| crystal | case | theory | a [angstrom] | ⟨d$_{NN}$⟩ [angstrom] | vertical height h between the lowest and highest atoms [angstrom] |
|---|---|---|---|---|---|
| WTe2 | sheet | rev-vdW-DF2 | 3.533 | 2.734 | 3.642 |